First-principles data

AgAu3Ga2 (C2/c) by r²SCAN → ε$_2$^inter(0.5 eV) 80, ε$_2$^inter(0.75 eV) 58, ε$_2$^inter(1 eV) 40, ε$_2$^inter(1.25 eV) 37, ε$_2$^inter(1.5 eV) 36, ε$_2$^inter(2 eV) 23
Hf$_4$C$_2$O (C2/m, monoclinic) by r²SCAN → ε$_2$^inter(3 eV) 11, ε$_2$^inter(5 eV) 9.4
Sc$_2$GaSn (P2$_1$/m, monoclinic) by r²SCAN → ε$_2$^inter(3 eV) 11, ε$_2$^inter(5 eV) 11
LaPtPO (P4/nmm, tetragonal) by r²SCAN → ε$_2$^inter(0.5 eV) 5.6, ε$_2$^inter(0.75 eV) 6.0, ε$_2$^inter(1 eV) 4.8, ε$_2$^inter(1.25 eV) 3.2, ε$_2$^inter(1.5 eV) 1.8, ε$_2$^inter(2 eV) 0.37
Au7Sn (C2/m) by r²SCAN → ε$_2$^inter(0.5 eV) 100, ε$_2$^inter(0.75 eV) 56, ε$_2$^inter(1 eV) 31, ε$_2$^inter(1.25 eV) 24, ε$_2$^inter(1.5 eV) 19, ε$_2$^inter(2 eV) 10
Pd4Cu5Al (P-1) by r²SCAN → ε$_2$^inter(0.5 eV) 44, ε$_2$^inter(0.75 eV) 17, ε$_2$^inter(1 eV) 19, ε$_2$^inter(1.25 eV) 25, ε$_2$^inter(1.5 eV) 24, ε$_2$^inter(2 eV) 17
CuZnSe$_2$ (P3m1, trigonal) by r²SCAN → ε$_2$^inter(3 eV) 0.80, ε$_2$^inter(5 eV) 7.7
Ho$_2$RhGe$_2$ (C2/m, monoclinic) by r²SCAN → ε$_2$^inter(0.5 eV) 39, ε$_2$^inter(0.75 eV) 32, ε$_2$^inter(1 eV) 27, ε$_2$^inter(1.25 eV) 21, ε$_2$^inter(1.5 eV) 18, ε$_2$^inter(2 eV) 16